DFT results

Dissolved Re in OsAl (space group Pm-3m) (rich limits set by the pure elements or spontaneous vacancies, ignoring other compounds) was studied in PBEsol on r2SCAN geometries (remark: the same calculation in r2SCAN missed its lab check; this route is in doubt), where its Os-rich equilibrium activation enthalpy of diffusion via V_Os, with its most stable site as the zero of energy equals 4.74 eV and its Q (V_Os mechanism, equilibrium, Al-rich, from the most stable site) equals 3.59 eV.